Simulation summary

## As4 Ni3 Zr3 [I4̄3d, #220]
r2SCAN results
me*: 0.66 m0

## RbAlO₂ (rubidium aluminate) [Fd3̄m, #227]
r2SCAN results
me*: 0.40 m0

## F6 Hf1 Sr1 [P2₁/c, #14]
r2SCAN results
me*: 1.30 m0

## Ca1 Ge2 P2 [P4₂mc, #105]
r2SCAN results
me*: 0.43 m0

## Li3 S6 Ti1 Y2 [C2/m, #12]
r2SCAN results
me*: 1.00 m0

## TmSI [Pmmn]
r2SCAN+rVV10 results
me*: 0.81 m0

## Cr2 O14 P4 Sr1 [P1̄, #2]
r2SCAN+U results
me*: 1.90 m0

## Ag2 O4 P1 Tl1 [I222, #23]
r2SCAN results
me*: 0.59 m0

## Ag2 Ba1 F8 Ir1 [P2/m, #10]
r2SCAN results
me*: 32.00 m0

## Li₂SO₄ (lithium sulfate) [Cmcm, #63]
r2SCAN results
me*: 0.66 m0

## ordered Rb₀.₅Na₀.₅SnAs [P3m1, #156]
r2SCAN+rVV10 results
me*: 0.26 m0

## C₈H₁₈ClLiN₂O₄ [Fdd2, #43]
r2SCAN+rVV10 results
me*: 4.40 m0

## C₁₇H₁₃BrClNO [P1̄, #2]
r2SCAN+rVV10 results
me*: 5.50 m0

## NaTlCl3 [R3]
r2SCAN+rVV10 results
me*: 5.00 m0

## F6 Na1 Pd1 Rb2 [I4/mmm, #139]
r2SCAN results
me*: 3.10 m0

## Al1 Se8 W4 [F4̄3m, #216]
r2SCAN results
me*: 3.40 m0

## As1 Ce1 Mn1 O1 [P4/nmm, #129]
r2SCAN results
me*: 4.00 m0

## paralaurionite (lead hydroxychloride)
r2SCAN+rVV10 results
me*: 0.46 m0

## Cr1 Cu1 S4 Sn1 [Imma, #74]
r2SCAN results
me*: 0.61 m0

## BeGeN2 [I-42d]
r2SCAN results
me*: 0.38 m0

## Ce1 S1 Se2 [P2₁/m, #11]
r2SCAN+rVV10 results
me*: 16.00 m0

## Cl6 Cs2 Si1 [Fm3̄m, #225]
r2SCAN+rVV10 results
me*: 0.64 m0

## RbAgPuTe3 [Cmcm]
r2SCAN+rVV10 results
me*: 6.30 m0

## Na2 Pd1 Se2 [Immm, #71]
r2SCAN results
me*: 0.37 m0